{"compound": "CdAg4Ge2S7", "space_group": "Cc, No. 9", "system": "(1 0 0) surface", "method": "r²SCAN", "surface energy [J/m²]": 0.4}
{"compound": "Na2S4O6·2H2O", "space_group": "C2, No. 5", "system": "(1 1 1) surface", "method": "r2SCAN+rVV10", "surface energy [J/m²]": 0.3}
{"compound": "Sc3YO6", "space_group": "P21/m, No. 11", "method": "r²SCAN", "theoretical band gap [eV]": 3.2}
{"compound": "LuAsP4", "space_group": "P21/m, No. 11", "method": "r2SCAN+rVV10", "volume [Å³ per atom]": 20}
{"compound": "ZnFe9Ge2", "space_group": "I4/mmm, No. 139", "method": "r²SCAN", "largest atomic moment [μB]": 2.71, "magnetisation [T]": 1.84, "size of the spin polarisation at Fermi level [%]": 26, "lead of parallel spins over the best other order [meV per magnetic atom]": 72}
{"compound": "NiSrN", "space_group": "Pnma, No. 62", "method": "r²SCAN", "remark": "the magnetic order is undecided", "net moment [μB per atom]": 0.1}
{"compound": "Al2Ga4O9", "space_group": "P-1, No. 2", "method": "G₀W₀@r2SCAN (with r2SCAN's spin-orbit coupling added)", "theoretical least direct gap by G0W0 with spin-orbit coupling [eV]": 5.82, "theoretical excess of the least direct gap over the band gap by G0W0 with spin-orbit coupling [eV]": 0.05}
{"compound": "Fe4Li8O11", "space_group": "P1, No. 1", "method": "PBE0", "net moment [μB per atom]": 0.0}